Formula & Symmetry & Theory & Result \\
\hline
K$_{3}$U$_{3}$VSe$_{8}$ & R$\bar{3}$m & r2SCAN+rVV10 & atomic volume 30.0 Å³/atom \\
Sr2Pb2DyCu3O8 & P4/mmm, no. 123 & r2SCAN+U & per-atom electron population of the occupied Pb(6s) states 1.8; band center ε_6s − E$_{VBM}$ of occupied Pb states -6.65 eV; per-atom electron population of the occupied Pb(6p) states 1.2; band center ε_6p − E$_{VBM}$ of occupied Pb states -3.28 eV; per-atom electron population of the occupied Dy(5d) states 1.2; band center ε_5d − E$_{VBM}$ of occupied Dy states -3.80 eV \\